Task: estimate the EAM (force field) result for AlAuTi (I4mm) (remark: doubtful: it relaxed to a cell whose proportions differ from the given one's by over 8%).
Answer: mean atomic volume 17.7 Å³/atom

Q: What does r2SCAN+SOC give for A15 Ti3Ir (Pm-3n)?
A: The density of states within about 0.4 eV of the Fermi energy is 1.219 states/eV per atom.

Q: What does r2SCAN give for Ca2Li3Pt3Sr4 (P1)?
A: The crystal density is 4.608 g cm⁻³, the average nearest-neighbor distance is 2.824 Å, the cell parameter a is 7.513 Å, the lattice parameter b is 7.528 Å, the c-axis length is 8.008 Å and the average distance from Sr to its 6 nearest neighbors is 3.208 Å.

Q: What does HSE06 give for a Bi_{Ge} center in AlGeO5Y (Pbam) (1 in 4) (remark: doubtful: the run may have ended in a false, metastable or unconverged electronic or spin state)?
A: The calculated largest energy gap near the Fermi level is 2.551 eV, the calculated E_LUMO − E_HOMO is 0.000 eV, the M_tot per cell is 0.000 μB and the maximum atom-resolved spin moment is 0.000 μB.